DFT results

HISS gives Ga on As's site near the interface of HfO2 on GaAs(110) (3.1 Å into the GaAs from interface 1, the upper (110) face of GaAs against HfO2, at a site bonded to 4 Ga) (remark: one site in one model; shallow levels aren't counted; includes a wider rearrangement of the stack) a stable defect charge at E_F − E_V = 0, with E_V that of GaAs of 2 e and a most stable defect charge when the Fermi energy is at the bottom of the GaAs conduction band of -2 e.